AlH2 adsorbed on Al/Co-terminated CoAl(110) | rev-vdW-DF2 | d_min(Al–Co), adsorbate Al to surface Co 2.33 Å | shortest adsorbate-surface Al-Al bond length 2.79 Å | d_min(H–Co), adsorbate H to surface Co 1.53 Å | d_max(Al-H) within the adsorbate 1.97 Å